Ta$_2$W$_3$Si$_{10}$ (space group C2/m, no. 12) by r2SCAN → rigidity modulus 179 GPa, Young's modulus 421 GPa
AlIr$_5$V$_6$O$_{24}$ (space group Imm2, no. 44) by r2SCAN+U → rigidity modulus 55 GPa, Young's modulus 141 GPa
Sn3WO6 (space group P21/m) by r2SCAN → rigidity modulus 11 GPa, Young's modulus 30 GPa
NaAgCo$_2$O$_4$ (space group P$\bar{3}$m1, no. 164) by r2SCAN+U → rigidity modulus 68 GPa, Young's modulus 181 GPa
Mg4B6O12Te (space group I-43m) by r2SCAN → rigidity modulus 75 GPa, Young's modulus 196 GPa
AuGaO2 (space group P63/mmc) by r2SCAN → rigidity modulus 60 GPa, Young's modulus 162 GPa
Pa$_3$Rh$_3$Sb$_4$ (space group I$\bar{4}$3d, no. 220) by r2SCAN → rigidity modulus 58 GPa, Young's modulus 152 GPa
RbNaAl2Te4 (space group P4/mcc) by r2SCAN+rVV10 → rigidity modulus 15 GPa, Young's modulus 37 GPa
NH$_4$In$_4$Br$_5$ (space group P$\bar{4}$, no. 81) by r2SCAN+rVV10 → rigidity modulus 9 GPa, Young's modulus 23 GPa
LiWOF$_4$ (space group P4/n, no. 85) by r2SCAN+U → rigidity modulus 19 GPa, Young's modulus 46 GPa
Sc$_6$IrO$_{12}$ (space group R$\bar{3}$, no. 148) by r2SCAN → rigidity modulus 77 GPa, Young's modulus 201 GPa
Li$_2$BaGaAlO$_2$N$_2$ (space group P2/m, no. 10) by LDA → rigidity modulus 72 GPa, Young's modulus 179 GPa
VB$_2$O$_4$ (space group C2/c, no. 15) by r2SCAN+U → rigidity modulus 132 GPa, Young's modulus 325 GPa
V$_2$BrClF$_4$ (space group P2/m, no. 10) by r2SCAN+U+rVV10 → rigidity modulus 15 GPa, Young's modulus 41 GPa
MgSc$_3$Ti$_9$N$_{14}$ (space group R3, no. 146) by r2SCAN → rigidity modulus 183 GPa, Young's modulus 439 GPa
Zn4BiSb7 (space group P21) by r2SCAN+rVV10 → rigidity modulus 23 GPa, Young's modulus 59 GPa